## ordered Hf0.5Zr0.5Al3 [Cmcm]
LAK results
remark: doubtful
density of states within about 0.4 eV of the Fermi level: 0.225 states/eV per atom

## delta′-Ti2N, C at the N position (CN), doped with 25% carbon
DFT (PBEsol) results
density of states within about 0.4 eV of the Fermi level: 0.504 states/eV per atom

## Ta3WN4 [P-6m2], vanadium at the Ta position (site 2 of 2), 1 in every 12 substituted
DFT (PBEsol) results
density of states within about 0.4 eV of the Fermi level: 0.279 states/eV per atom

## ordered Ga0.25Al0.75 [Cmmm]
optB88-vdW results
density of states within about 0.4 eV of the Fermi level: 0.392 states/eV per atom

## PdTiMoS6 [Cm], Sb at the S position (SbS) (site 1 of 6), 1 in every 30 substituted
r²SCAN+rVV10 results
density of states within about 0.4 eV of the Fermi level: 0.271 states/eV per atom

## hexagonal Mg2Ni
DFT (r2SCAN) results
density of states within about 0.4 eV of the Fermi level: 0.477 states/eV per atom

## Fe3Ni3Au2 [P2/m]
LDA (VWN) results
density of states within about 0.4 eV of the Fermi level: 0.939 states/eV per atom
spin polarisation near the Fermi level: -56.06 %
largest spin moment on one atom: 2.692 μB

## GeIn2Te4 [R3m], Br substituting for Te (next to 3 Ge and 3 In), 6.25% Br
r²SCAN+rVV10 results
remark: doubtful: the average over energy may be far from the value at the Fermi level itself, and can even change the other way
density of states within about 0.4 eV of the Fermi level: 0.223 states/eV per atom

## AgCuCd [Imma]
DFT (PBE) results
density of states within about 0.4 eV of the Fermi level: 0.333 states/eV per atom

## CaLi2 [I41/amd], La at the Ca position (LaCa), 1 in every 8 substituted
DFT (PBEsol) results
density of states within about 0.4 eV of the Fermi level: 0.818 states/eV per atom

## Li5TiNAs2 [P4/mmm], Sc at the Ti position (ScTi), 1 in every 4 substituted
DFT (r2SCAN) results
density of states within about 0.4 eV of the Fermi level: 0.188 states/eV per atom

## ordered Si0.5Ge0.125Sn0.375 [R3m]
MS2 results
density of states within about 0.4 eV of the Fermi level: 0.021 states/eV per atom